At the PET-OMat-S (machine-learned potential) level, CZGeS (#39) shows a formation enthalpy of -0.5 eV/atom.

According to GAM, BiCuHf2N4 (Cmcm) (remark: doubtful: it includes the strain energy of another functional's geometry) has a formation enthalpy of -0.1 eV/atom.

According to PET-OMat-S (machine-learned potential), Cu5Ir (#65) has a formation enthalpy of 0.1 eV/atom.

At the DFT (PBEsol) level, Cd3HgZn4S8 (#160) shows a formation enthalpy of -0.6 eV/atom.